First-principles data

formula; case; functional; remark; (+6/+5) charge transition level above the a-In₂O₃ VBM [eV]; (+5/+4) charge transition level above the a-In₂O₃ VBM [eV]
N_O + H near the interface of amorphous HfO₂ on amorphous In₂O₃; within non-crystalline In₂O₃, 2.3 Å from interface no. 1; r2SCAN; "one site in one model; one charge is only metastable; the glass itself may hold the carrier; the passivant doesn't stay bonded at the defect; includes a wider rearrangement of the stack; its depth differs with its charge; the same calculation in HSE06 missed its lab check"; 1.55; 1.47